Calculated properties

We ran optB88-vdW//rev-vdW-DF2 on Al(N(CH3)2)2(EtCp) adsorbed on Al/Ir-terminated IrAl(110) (remark: the same calculation in rev-vdW-DF2 missed its lab check on binding energies) and found that its harmonic ΔG<sub>ads</sub> at 200 °C, 10 Pa is -1.64 eV, its harmonic ΔG<sub>ads</sub> at 300 °C, 10 Pa is -1.28 eV and its harmonic ΔG<sub>ads</sub> at 400 °C, 10 Pa is -0.93 eV.

When self-trapped holes (a peroxide at charge +2) in amorphous In-Zn oxide (In:Zn = 1:2) (mean over sites at the top of the valence band) is calculated with HISS (remark: a learned potential made the glass; not checked against measurements, and a related check on crystals missed), the (2+/0) level's depth below the conduction band minimum is 1.87 eV and the (2+/0) level relative to the valence band maximum is 1.07 eV.

When an O atom (bonded to 1 In, 1 Ga and 1 Zn at 1.86 to 2.14 Å) in amorphous oxide with a metal composition of In:Ga:Zn = 2:2:1 (non-defective cell, melt-quench realization 2) is calculated with HSE06 on r²SCAN geometries (remark: such values missed their lab check; a learned potential made the glass), the ¹⁷O quadrupolar coupling constant C_Q is 4.82 MHz.

We ran DD-r²SCAN on Ru on Zn's site in wurtzite ZnO (P63mc) (in its lowest form at each charge) (remark: not checked against measurements) and found that its (2+/+) level relative to the valence band maximum is 1.49 eV, its shift per unit pressure of the (+2/+1) defect level measured from the valence band edge, E<sub>T</sub> − E<sub>V</sub> is -9 meV/GPa and its pressure coefficient of E<sub>C</sub> − ε(+2/+1) is 25 meV/GPa.